DFT results

Calculations on crystalline HfAlN2 on amorphous HfO2 with r2SCAN (remark: a learned potential made the glass; this method failed its lab check) yield an effective work function (EWF) of 3.537 eV.
Calculations on Nb₂Se₃(101̄) on YPo(100) with r2SCAN+rVV10 yield an ideal work of separation (W_sep) of 0.83 J m⁻², a shortest distance across the interface of 2.67 Å and a contact potential across the interface of 1.53 eV.
Calculations on largely disordered AlNi/ZrO₂, with 2 O/nm² at the interface with r2SCAN (remark: a learned potential made the glass) yield a workfunction of the detached gate metal of 4.675 eV and an unrelaxed W_sep of 3.075 J m⁻².
Calculations on Ag(001) deposited on RuO₂(101) with r2SCAN+rVV10 yield a separation work of 1.41 J m⁻², a work of adhesion (capped at twice the metal surface energy) of 1.41 J m⁻², a contact angle (CA) of 85 ° and a metal–substrate distance of 1.90 Å.
With r2SCAN, we obtain for an Er/BAs(001) Schottky junction a specific interfacial energy of -1.57 J m⁻².
With r2SCAN, we obtain for crystalline Hf₃YN₄/Al₂O₃ (remark: a learned potential made the glass; this method failed its lab check) an effective work function (EWF) of 5.383 eV.
With r2SCAN, we obtain for 1L-MoTe₂ with a B₂Si₂O₇ overlayer (remark: a learned potential made the glass; this method failed its lab check) an insulator density of 1.890 g/cm3 and an optical permittivity of the dielectric of 2.024.
Calculations on a RbYS₂(0001)/Ge(100) stack with r2SCAN+rVV10 with HSE06 band edges yield a hole barrier from RbYS₂ into Ge of -0.55 eV and an electron barrier from Ge into RbYS₂ of 2.00 eV.
With r2SCAN+rVV10, we obtain for NiSi(001) on K(100) an ideal work of separation (W_sep) of 1.28 J m⁻², a shortest distance across the interface of 2.93 Å and a contact potential across the interface of 2.52 eV.
Calculations on P42/n Hf3Ge(100) on P42/nmc HfO2(100) with r2SCAN+rVV10 yield a shortest distance across the interface of 2.18 Å and an interface dipole barrier of 1.47 eV.
With r2SCAN+rVV10 with HSE06 band edges, we obtain for ZrSeS on MoTe2 (remark: this method failed a lab check: barrier for holes) a hole barrier from MoTe₂ into ZrSeS of 1.024 eV.
With r2SCAN+rVV10 with HSE06 band edges, we obtain for I4/m Ti5Se4(100) on P42/mnm MgTa2O6(101) (remark: this method failed a lab check: a barrier's change between two metals on one substrate) an n-type barrier height of 0.44 eV and a p-type barrier height of 4.00 eV.
With r2SCAN+rVV10, we obtain for Fm-3m NbC(100) on Pnma BiCuS2(001) (remark: this method failed a lab check: work of separation) an ideal work of separation (W_sep) of 1.12 J m⁻².
With r2SCAN+rVV10 with HSE06 band edges, we obtain for an YZn(100) contact to SrHfO₃(101) (remark: this method failed a lab check: a barrier's change between two metals on one substrate) an n-type barrier height of 0.70 eV and a p-type barrier height of 5.05 eV.
Calculations on NbAs(101) on ZnAl₂Te₄(100) with r2SCAN+rVV10 yield a shortest distance across the interface of 2.44 Å and an interface dipole barrier of -0.85 eV.
With r2SCAN with HSE06 band edges, we obtain for a ScSn₂/InGaAs₂(001) Schottky junction (remark: this method failed its lab check) an n-type barrier height of -0.46 eV and a p-type barrier height of 0.98 eV.
Calculations on Pd(001) deposited on MgSiN₂(010) with r2SCAN+rVV10 yield a metal–substrate distance of 1.59 Å.
With r2SCAN, we obtain for a ScCu₂Ga/diamond(100) Schottky junction a specific interfacial energy of 3.65 J m⁻².
Calculations on Ga(010) deposited on Mo-terminated MoC(0001) with r2SCAN+rVV10 yield a separation work of 3.13 J m⁻², a contact angle (CA) of 0 ° and a metal–substrate distance of 2.09 Å.
With r2SCAN+rVV10 with HSE06 band edges, we obtain for a Mg₂NF(001)/PbZrO₃(001) stack a hole barrier from Mg₂NF into PbZrO₃ of 0.23 eV and an electron barrier from PbZrO₃ into Mg₂NF of 0.37 eV.
Calculations on α-FeSi2 on 4H-SiC(0001) with r2SCAN with HSE06 band edges (remark: this method failed its lab check) yield an n-type barrier height of 1.20 eV and a p-type barrier height of 1.93 eV.
With r2SCAN with HSE06 band edges, we obtain for Ba3Ni on amorphous ZrO2 (remark: a learned potential made the glass; doubtful) a p-type barrier height of 4.386 eV.
With r2SCAN+rVV10, we obtain for Co₂AlSi₂(011̄1) on Cu₂CdSiTe₄(001) (remark: this method failed a lab check: work of separation) an ideal work of separation (W_sep) of 0.97 J m⁻².
Calculations on Ni₃B(011) on rhombohedral GeTe(112̄0) with r2SCAN+rVV10 (remark: this method failed a lab check: work of separation) yield an ideal work of separation (W_sep) of 2.44 J m⁻².